{"formula": "wurtzite AlN", "sg": "No. 186", "case": "S-vacancy pair (S_N–Va_N), charge +1, spin 1/2, about C1 symmetry, nucleus: N with 4 Al at 1.87 to 1.89 Å, 4.52 Å from the atom with the most spin", "xc": "HSE", "principal component of A(¹⁴N) with the smallest absolute value [MHz]": 16.6, "intermediate-magnitude principal value of the ¹⁴N hyperfine tensor [MHz]": 16.8, "principal ¹⁴N hyperfine coupling constant of largest magnitude [MHz]": 23.6, "core polarisation term of the ¹⁴N isotropic HFCC [MHz]": -1.92}
{"formula": "HfO2", "sg": "No. 29", "case": "N-Si pair (N_O–Si_Hf), charge 0, spin 1/2, on the O site with 3 Hf at a mean 2.10 Å, about C1 symmetry, nucleus: N with 1 Si at 1.83 Å and 2 Hf at 2.24 to 2.29 Å, part of the defect and with the most spin", "xc": "HSE", "remark": "this charge is never the stable one; the electron may be partly the host's own", "principal component of A(¹⁴N) with the smallest absolute value [MHz]": -12.3, "intermediate-magnitude principal value of the ¹⁴N hyperfine tensor [MHz]": -12.9, "principal ¹⁴N hyperfine coupling constant of largest magnitude [MHz]": 104, "core polarisation term of the ¹⁴N isotropic HFCC [MHz]": -39.5}
{"formula": "wurtzite GaN", "case": "In-vacancy pair (In_Ga–Va_Ga), charge 0, spin 3/2, about Cs symmetry, nucleus: N with 3 Ga at 1.94 Å, with the most spin", "xc": "HSE", "principal component of A(¹⁴N) with the smallest absolute value [MHz]": -0.48, "intermediate-magnitude principal value of the ¹⁴N hyperfine tensor [MHz]": -0.50, "principal ¹⁴N hyperfine coupling constant of largest magnitude [MHz]": 36.7, "core polarisation term of the ¹⁴N isotropic HFCC [MHz]": -12.7}
{"formula": "β-Si3N4", "sg": "P63/m", "case": "vanadium (V, which isn't a vacancy) on Si's site, charge 0, spin 1/2, about Cs symmetry, nucleus: N with 2 Si at 1.72 Å and 1 V at 1.87 Å, 1.87 Å from the atom with the most spin", "xc": "HSE", "principal component of A(¹⁴N) with the smallest absolute value [MHz]": -0.42, "intermediate-magnitude principal value of the ¹⁴N hyperfine tensor [MHz]": -5.74, "principal ¹⁴N hyperfine coupling constant of largest magnitude [MHz]": -6.03, "core polarisation term of the ¹⁴N isotropic HFCC [MHz]": -0.92}
{"formula": "c-BN", "case": "Mg-Mg pair (Mg_B–Mg_B), charge 0, spin 1, about C2v symmetry, nucleus: N with 3 B at 1.51 to 1.53 Å and 1 Mg at 1.84 Å, 2.75 Å from the atom with the most spin, mean of 2 alike", "xc": "HSE", "remark": "probably depends on the cell's size", "principal component of A(¹⁴N) with the smallest absolute value [MHz]": -0.43, "intermediate-magnitude principal value of the ¹⁴N hyperfine tensor [MHz]": -0.52, "principal ¹⁴N hyperfine coupling constant of largest magnitude [MHz]": 10.4, "core polarisation term of the ¹⁴N isotropic HFCC [MHz]": -3.81}
{"formula": "InGaZnO4", "sg": "No. 10", "case": "N-vacancy pair (N_O–Va_In), Ga and Zn ordered in rows, charge +1, spin 1/2, on the In site with 6 O at a mean 2.19 Å and the O site with 1 Ga and 3 In at a mean 2.15 Å, about C1 symmetry, nucleus: N with 2 O at 1.37 to 1.38 Å, part of the defect and with the most spin", "xc": "HSE", "principal component of A(¹⁴N) with the smallest absolute value [MHz]": 0.29, "intermediate-magnitude principal value of the ¹⁴N hyperfine tensor [MHz]": 2.50, "principal ¹⁴N hyperfine coupling constant of largest magnitude [MHz]": 132, "core polarisation term of the ¹⁴N isotropic HFCC [MHz]": -42.5}
{"formula": "corundum (Al2O3)", "case": "Mg-N pair (Mg_Al–N_O), charge +1, spin 1/2, about C1 symmetry, nucleus: N with 1 O at 1.42 Å, 2 Al at 1.93 to 2.06 Å and 1 Mg at 2.15 Å, part of the defect and with the most spin", "xc": "HSE", "principal component of A(¹⁴N) with the smallest absolute value [MHz]": -7.74, "intermediate-magnitude principal value of the ¹⁴N hyperfine tensor [MHz]": -8.80, "principal ¹⁴N hyperfine coupling constant of largest magnitude [MHz]": 111, "core polarisation term of the ¹⁴N isotropic HFCC [MHz]": -39.2}
{"formula": "Si2N2O", "sg": "No. 36", "case": "vanadium at the Si position, charge -2, spin 3/2, about C1 symmetry, nucleus: N with 2 Si at 1.65 Å and 1 V at 2.05 Å, 2.05 Å from the atom with the most spin", "xc": "HSE", "principal component of A(¹⁴N) with the smallest absolute value [MHz]": -2.64, "intermediate-magnitude principal value of the ¹⁴N hyperfine tensor [MHz]": -3.47, "principal ¹⁴N hyperfine coupling constant of largest magnitude [MHz]": -3.57, "core polarisation term of the ¹⁴N isotropic HFCC [MHz]": -0.20}
{"formula": "wurtzite ZnO", "sg": "No. 186", "case": "Ag-N pair (Ag_Zn–N_O), charge 0, spin 1, about C1 symmetry, nucleus: N with 3 Zn at 1.97 to 2.08 Å and 1 Ag at 2.02 Å, part of the defect and with the most spin", "xc": "HSE", "remark": "the ground state is unsure", "principal component of A(¹⁴N) with the smallest absolute value [MHz]": -9.43, "intermediate-magnitude principal value of the ¹⁴N hyperfine tensor [MHz]": 28.8, "principal ¹⁴N hyperfine coupling constant of largest magnitude [MHz]": 30.7, "core polarisation term of the ¹⁴N isotropic HFCC [MHz]": -26.9}
{"formula": "ordered Hf0.5Zr0.5O2", "sg": "No. 7", "case": "Ga-N pair (Ga_Hf–N_O), polar orthorhombic phase, Hf and Zr in alternate (001) planes, charge +1, spin 1/2, on the O site with 2 Hf and 1 Zr at a mean 2.11 Å, about C1 symmetry, nucleus: N with 1 O at 1.38 Å, 1 Ga at 1.92 Å and 1 Zr at 2.40 Å, part of the defect and with the most spin", "xc": "HSE", "principal component of A(¹⁴N) with the smallest absolute value [MHz]": -3.78, "intermediate-magnitude principal value of the ¹⁴N hyperfine tensor [MHz]": -6.82, "principal ¹⁴N hyperfine coupling constant of largest magnitude [MHz]": 119, "core polarisation term of the ¹⁴N isotropic HFCC [MHz]": -41.9}